First-principles data

rearranged form of amorphous HfO2 with F, then modified (added HF: 1.7 per nm²), recoil ejection of H2O from the surface, kick along the outward normal to the group H2O as a whole, which has 1 O-Hf bond to the surface and whose O lies 0.58 Å below the highest atom, 1.19 nm² cell at 0 K; r2SCAN molecular dynamics (remark: not checked against measurements; may be off, as the trajectory didn't conserve energy well; a learned potential made the glass; the threshold for a recoil of one of its atoms alone could be quite different); min. recoil energy required for ejection: 1.64 eV; recoil threshold in units of the frozen-atom removal energy: 0.92
pristine Al(100) after an uptake of 9.4 F atoms nm⁻², recoil ejection of AlF from the surface, kick along the outward normal to the group AlF as a whole, which has 4 Al-F bonds to the surface and whose Al lies 2.09 Å below the highest atom, 1.27 nm² cell at 0 K; r2SCAN molecular dynamics (remark: this method missed its lab check on differences between elements' cohesive energies; may be off, as the trajectory didn't conserve energy well; the threshold for a recoil of one of its atoms alone could be quite different); Eth for ejection of Al as AlF2: 10.4 eV
Si0.5Ge0.5(100)-(2×1) with one H per dimer atom plus 6.5 additional O per nm², recoil ejection of O from the surface, kick along the outward normal to the O atom, which has 2 O-Si bonds to the surface and lies 1.21 Å below the highest atom, 1.22 nm² cell at 0 K; r2SCAN molecular dynamics (remark: not checked against measurements); min. recoil energy required for ejection: 11.7 eV; recoil threshold in units of the frozen-atom removal energy: 1.29
Si(100)(2×1) with H–Si–Si–H dimers after replacement of H by I to a coverage of 5.1 × 10¹⁴ atoms/cm², recoil ejection of I from the surface, kick along the outward normal to the I atom, which has 1 I-Si bond to the surface and is outermost, 1.18 nm² cell at 0 K; r2SCAN molecular dynamics (remark: this method missed its lab check on differences between elements' cohesive energies); min. recoil energy required for ejection: 4.00 eV; recoil threshold in units of the frozen-atom removal energy: 1.38